DFT results

Formula	Symmetry	Functional	Formation enthalpy [eV/atom]
MoRh₆Sn	P4/mmm, #123	DFT (r2SCAN)	-0.30